First-principles data

We ran harmonic transition-state theory on optB88-vdW//rev-vdW-DF2 on the reaction cyclo[C(CHC)CH(O)CHCCHCH]* + O* → cyclo[C(CHC)CH(O)CHCCCH]* + OH* on Ru(10-11) (remark: the same calculation in rev-vdW-DF2 missed its lab check on barriers) and found that its log10(k$_{f}$/s⁻¹) at 200 °C, per site at unit coverages is -6.8, its log10(k$_{f}$/s⁻¹) at 300 °C, per site at unit coverages is -3.3, its log10(k$_{f}$/s⁻¹) at 400 °C, per site at unit coverages is -0.9 and its log10 of the reverse rate coefficient in s⁻¹ per surface site at 300 °C, for unit coverages of the reacting species is 1.5.